Computed values

[r2SCAN] amorphous InGaZnO4 of low density (4.75 g/cm³), O atom (bonded to 1 In and 2 Ga; 2.88 Å from the defect) at an O vacancy holding one H (charge -1; as H on metal; the missing O was bonded to 2 Ga and 1 Zn; nearest metals Zn at 1.7 Å, Ga at 1.7 Å, Ga at 2.9 Å, Ga at 3.5 Å and In at 3.8 Å) (remark: not checked against measurements; a learned potential made the glass; metals trap two of the electrons, and in HSE06 such forms are almost never as stable as charge +1; without the cell's charged background, about 0.2 eV higher per unit of positive charge; with the core hole its sign may differ): initial-state ΔBE(O 1s) vs. the O mean in the defect-free film = -0.09 eV, change in the atom's initial-state O 1s binding energy on introducing the defect = -0.04 eV